Computed values

| Crystal | Case | Method | Result |
|---|---|---|---|
| bare MgO(100) slab | recoil ejection of O from the surface, kick 50° from the outward normal at a random open azimuth to the O atom, which has 5 O-Mg bonds to the surface and is outermost, 1.41 nm² cell at 0 K, one trajectory after a recoil of 13.41 eV | r²SCAN molecular dynamics | restoring force F acting on the recoiling O atom at 6.56 fs 0.47 eV/Å; restoring force F acting on the recoiling O atom at 13.24 fs 0.38 eV/Å; restoring force F acting on the recoiling O atom at 19.88 fs 1.71 eV/Å; restoring force F acting on the recoiling O atom at 26.22 fs 1.97 eV/Å; restoring force F acting on the recoiling O atom at 34.51 fs 1.74 eV/Å; restoring force F acting on the recoiling O atom at 43.84 fs 1.24 eV/Å |
| initially clean W(110) surface with O at a coverage of 14.2 × 10¹⁴ cm⁻² | recoil ejection of O from the surface, kick along the outward normal to the O atom, which has 3 O-W bonds to the surface and is outermost, 0.85 nm² cell at 0 K, one trajectory after a recoil of 7.217 eV | r²SCAN molecular dynamics | restoring force F acting on the recoiling O atom at 6.04 fs 5.84 eV/Å; restoring force F acting on the recoiling O atom at 13.99 fs 5.28 eV/Å; restoring force F acting on the recoiling O atom at 26.02 fs 1.65 eV/Å; restoring force F acting on the recoiling O atom at 43.04 fs 0.57 eV/Å; restoring force F acting on the recoiling O atom at 64.04 fs 0.13 eV/Å |
| chlorinated rutile TiO2(110), with 2.6 terminal Cl and 2.6 bridging Cl per nm² | recoil ejection of O from the surface, kick along the outward normal to the O atom, which has 2 O-Ti bonds to the surface and lies 1.26 Å below the highest atom, 1.15 nm² cell at 0 K, one trajectory after a recoil of 8.582 eV | r²SCAN molecular dynamics | restoring force F acting on the recoiling O atom at 5.53 fs 6.42 eV/Å; restoring force F acting on the recoiling O atom at 12.59 fs 3.34 eV/Å; restoring force F acting on the recoiling O atom at 22.21 fs 2.43 eV/Å; restoring force F acting on the recoiling O atom at 33.07 fs 1.37 eV/Å; restoring force F acting on the recoiling O atom at 50.27 fs 0.47 eV/Å |